* ordered WS1.5Te0.5 (C2/m): DFT (LDA) (remark: doubtful: it includes the strain energy of another functional's geometry) enthalpy of formation -0.78 eV/atom
* CaMgTi2O6 (R3), neutral point defect Vac_Ca, 40 atoms/cell: DFT-r2SCAN total spin moment ms of the cell 2 μB, largest atomic spin magnetic moment 0.446 μB
* La2Rh4AlGe3 (P-4m2): DFT-HSE06 near-Fermi-level density of states (DOS, window half-width ≈ 0.4 eV) 0.506 states/eV per atom
* Cd2Hg2ZnS5 (Cm), (0 1 0) slab, 6.1 Å thick: PET-OMAD-S (machine-learned potential) E_surf 0.38 J/m²
* NiAu2Zn2 (C2/m), (001) surface, 10.6 Å film: DFT-r2SCAN work function 4.46 eV
* Mn8P2Sb5As (Cm): DFT-r2SCAN (remark: doubtful: it relaxed to a cell whose proportions differ from the given one's by over 8%) calculated bandgap energy 0.00 eV
* Ba2OHI (C2/m), (1 0 0) slab, 6.1 Å thick: DFT (LDA) IP 5.17 eV
* FeIn2S4 (I-42m), (101) surface, 9.9 Å film: DFT-r2SCAN (remark: doubtful: it includes the strain energy of another functional's geometry) E_surf 0.58 J/m²
* 2H-tantalum disulfide, point defect Cd_Ta, 1-in-8 replacement: rVV10 ΔE_sub 3.85 eV
* Ag4Cu3 (R-3m), neutral point defect Vac_Cu (next to 12 Cu), 28 atoms/cell: DFT-r2SCAN average outward displacement of the defect's nearest neighbors -0.059 angstrom, maximum change in position of a host atom 0.119 angstrom
* La8SbP3Te4 (R-3m): vdW-DF-cx near-Fermi-level density of states (DOS, window half-width ≈ 0.4 eV) 0.427 states/eV per atom
* FeB4 (iron tetraboride) (P63/mmc), point defect Ga_B (7-fold site), 1-in-32 replacement: DFT-PBEsol a 2.896 angstrom, c lattice constant 10.05 angstrom, mean dopant-site bond length (CN = 7) 2.119 angstrom, relative change in volume per atom 4.014 %
* CoIn6 (P4/mmm), neutral point defect Vac_In (site 2 of 3), 28 atoms/cell: DFT-HSE06 near-Fermi-level density of states (DOS, window half-width ≈ 0.4 eV) 0.468 states/eV per atom
* ordered SrS0.2Se0.8 (I4/mmm), (1 0 0) slab, 6.5 Å thick: HISS CBM depth below vacuum 2.27 eV
* Rh2Pt (I4/mmm), (101) surface, 10.5 Å film: r²SCAN+SOC E_surf 2.32 J/m²
* Sc2ZnSnN4 (Pm), neutral Sn vacancy, 32-atom cell: PBE0 calculated HOMO-LUMO gap 1.506 eV, largest atomic spin magnetic moment 0.703 μB
* BaZn3P3 (Pm-3n), neutral P vacancy, 28-atom cell, from the pure elements: DFT-PBEsol defect formation enthalpy ΔHf 1.29 eV
* CdNiF4, (010) film, about 10 Å thick ({110} on the underlying tetragonal axes), with H for the outermost F: DFT-r2SCAN calculated bandgap energy 0.91 eV
* WMo2O8, freestanding sheet: AM05 work function 5.62 eV
* Rh3Bi2S2 (I213), P substituting for S, 1 in 8: DFT-r2SCAN near-Fermi-level density of states (DOS, window half-width ≈ 0.4 eV) 0.488 states/eV per atom
* Ta4TiPt3 (Cmmm): MACE-MPA-0 (machine-learned potential) (remark: doubtful: it relaxed to a cell whose proportions differ from the given one's by over 8%) cell volume per atom 16.6 Å3/atom
* IrCo2Pt (R-3m), (11-20) surface, 13.2 Å film: DFT-r2SCAN mean nearest-neighbour (NN) spacing 2.549 angstrom, slab thickness between the outermost nuclei 12.08 angstrom, shortest interatomic contact 2.449 angstrom
* Mg3RhCu2 (P-3m1), (10-10) slab, 7.6 Å thick: DFT-r2SCAN E_surf 1.27 J/m²
* ordered GaP0.5As0.5 (P21/m), (0 1 0) slab, 17.6 Å thick: HSE12 IP 5.37 eV